Computed values

[r2SCAN] strontium ruthenium germanide (SrRu2Ge2) (I4/mmm), (100) facet, 6.4 Å thick film: mean distance to the nearest neighbour = 2.591 Å, distance between the film's outermost nuclei = 4.508 Å, shortest distance between two atoms = 2.383 Å
[vdW-DF3-opt1] NbPd7 intermetallic (I4/mmm), (100) facet, 3.9 Å thick film (remark: doubtful: it includes the strain energy of another functional's geometry): surface energy = 2.1 J/m2
[PBEsol] In3AlN3P (Cm), (010) surface, 10.7 Å film: ionization energy = 4.6 eV
[HSE06] Ta2NbAsP2, (010) film, about 15 Å thick ({10-10} on the underlying hexagonal axes), with Mo for the outermost Ta: computed band gap = 0.0 eV
[HSE06] beryllium copper iodide (BeCu2I4) (I-42m): mean electron mass = 0.25 m_e
[r2SCAN] BaGeO3 (P212121), (100) surface, 4.6 Å film: computed band gap = 4.5 eV
[r2SCAN] LaScNi10 intermetallic (Pmmm), neutral lanthanum on the nickel site (site 1 of 5), periodic cell with 24 atoms: density of states within about 0.4 eV of the Fermi level = 0.855 states/eV per atom, spin polarisation near the Fermi level = -35.10 %, net spin moment of the cell = 4.623 μB, largest spin moment on one atom = 0.474 μB
[PBEsol] HfNb6Mo2 intermetallic (C2/m), (100) facet, 9.8 Å thick film: work function = 3.9 eV
[LDA] CaWO4 (I41/amd), (100) surface, 11.0 Å film: ionization energy = 7.9 eV
[r2SCAN] strontium silver oxide (Sr5AgO6) (C2/m), (010) facet, 10.5 Å thick film: computed band gap = 0.0 eV
[r2SCAN] Ca5Ir3S6O6 (P-62m): volume = 17 Å³/atom
[r2SCAN+D3(BJ)-ATM] SrMgRh4 intermetallic (F-43m), neutral oxygen interstitial, periodic cell with 24 atoms: density of states within about 0.4 eV of the Fermi level = 0.929 states/eV per atom
[PBEsol] EuBrI (Pnma), neutral bromine vacancy, periodic cell with 24 atoms: net spin moment of the cell = 57 μB, largest spin moment on one atom = 6.985 μB
[PBEsol] Co2AgAl intermetallic (P-6m2), (11-20) facet, 5.3 Å thick film: net moment = 0.6 μB/atom
[PBEsol] palladium zinc silicide (Pd6ZnSi) (I4/mmm): density of states within about 0.2 eV of the Fermi level = 0.450 states/eV per atom, shear modulus (Hill average) = 53.99 GPa, Young's modulus (Hill average) = 148.2 GPa, elastic constant C11 = 257.7 GPa, elastic constant C12 = 137.0 GPa, elastic constant C13 = 180.7 GPa
[PBEsol] gold indium tin antimonide (Au4In2SnSb) (I4/mmm): density of states within about 0.4 eV of the Fermi level = 0.401 states/eV per atom
[PBEsol] magnesium hafnium arsenide (MgHfAs2) (R3m): bulk modulus = 82 GPa
[PBEsol] TiPt2Cu intermetallic (I4/mmm), (100) facet, 5.8 Å thick film: surface energy = 2.6 J/m2
[HSE06] silver aluminum disulfide (AgAlS2) (P3m1), carbon on the sulfur site (4-fold site), 1 of 18 replaced: computed widest gap near the Fermi level = 1.146 eV, computed gap between filled and empty levels = 0.000 eV, net spin moment of the cell = 2 μB, largest spin moment on one atom = 0.520 μB; vs measured: undoped AgAlS2 (chalcopyrite, I-42d): band gap 3.13 eV
[HSEsol] titanium molybdenum germanide (TiMoGe4) (F222), (110) facet, 8.5 Å thick film: computed smallest direct gap = 0.344 eV
[PBEsol] MnFe2PtNi2 intermetallic (P4mm) (remark: not the ground state): lattice constant a = 2.622 Å, lattice constant c = 10.47 Å, density = 11.05 g/cm³, mean distance to the nearest neighbour = 2.507 Å, shortest distance between two atoms = 2.474 Å
[r2SCAN+SOC] Ca5Zn4Ga intermetallic (P4/mmm), (101) facet, 7.1 Å thick film: density of states within about 0.2 eV of the Fermi level = 0.733 states/eV per atom
[optB88-vdW] tantalum(IV) chloride (TaCl4) (C2/m), neutral chlorine vacancy (site 1 of 3), periodic cell with 40 atoms: net spin moment of the cell = 0.999 μB, largest spin moment on one atom = 0.234 μB
[PET-OMAD-S (machine-learned potential)] Hf5N4 (R-3m), Ti substituting for Hf (site 1 of 3), 1 in 20: substitution energy = 0.1 eV